Simulation summary

Crystal & Space group & Functional & Remark & E_mix (ref. HgS and HgSe, both Pnma) [meV per atom] \\
\hline
Hg2SeS & P21/m & DFT-LDA & doubtful: it includes the strain energy of another functional's geometry & 5.212 \\